Computed values

(10-11)-oriented hexagonal Sc-Ni compound ScNi5 surface (space group P6/mmm), terminated by half a layer of Ni over ScNi2; DFT (r2SCAN); work function Φ: 4.2 eV